Task: estimate the SevenNet-0 (machine-learned potential) result for BaHgPb (space group C2/m) (+3% biaxial strain in the (001) plane).
Answer: volume 36.0 Å³ per atom

Q: What does revPBE+D3(BJ) give for rhombohedral Ge1 Mg2 O6 Sn1 (space group R3, rhombohedral) (P = 8 GPa)?
A: The volume is 10.2 Å³ per atom.